Task: estimate the r2SCAN meta-GGA result for TiRhIrAl (No. 216).
Answer: formation energy per atom -1.1 eV per atom

Task: estimate the r2SCAN meta-GGA result for Sc3Ni2Ga9 (Immm).
Answer: formation energy per atom -0.5 eV per atom

Task: estimate the r2SCAN meta-GGA result for TaVRuGa (F-43m).
Answer: formation energy per atom -0.5 eV per atom

Q: What does r2SCAN+rVV10 give for SrMgSb2 (No. 129)?
A: The formation energy per atom is -0.9 eV per atom.

Task: estimate the r2SCAN meta-GGA result for Zr5Si2As (I4/mcm).
Answer: formation energy per atom -1.0 eV per atom

Task: estimate the r2SCAN meta-GGA result for Pu2AsO2 (No. 164).
Answer: formation energy per atom -2.7 eV per atom

Q: What does r2SCAN meta-GGA give for Nb3Zn (No. 221)?
A: The formation energy per atom is 0.0 eV per atom.

Task: estimate the r2SCAN+rVV10 result for C4H6O2S2 (No. 2).
Answer: formation energy per atom -0.4 eV per atom

Task: estimate the r2SCAN meta-GGA result for Sr2Pd6AlAs (No. 166).
Answer: formation energy per atom -0.7 eV per atom

Task: estimate the r2SCAN meta-GGA result for CaPdCu2Ga4 (R-3m).
Answer: formation energy per atom -0.4 eV per atom

Task: estimate the r2SCAN meta-GGA result for Zr2Co2Al (No. 71).
Answer: formation energy per atom -0.4 eV per atom

Task: estimate the r2SCAN+U+rVV10 result for PbMnInBr5 (No. 15).
Answer: formation energy per atom -1.0 eV per atom